{"compound": "B4N2PAs", "space_group": "R3m", "method": "DFT-PBEsol", "compression modulus [GPa]": 206}
{"compound": "La3NOSe2", "space_group": "C2/m", "method": "SevenNet-0 (machine-learned potential)", "compression modulus [GPa]": 40}
{"compound": "BaTa2O6 (barium metatantalate)", "space_group": "P-31m, trigonal", "method": "SevenNet-l3i5 (machine-learned potential)", "compression modulus [GPa]": 95}
{"compound": "Ba2Hg3Ga", "space_group": "Pmm2, orthorhombic", "method": "PET-OMat-S (machine-learned potential)", "remark": "doubtful: it relaxed to a cell whose proportions differ from the given one's by over 8%", "compression modulus [GPa]": 22}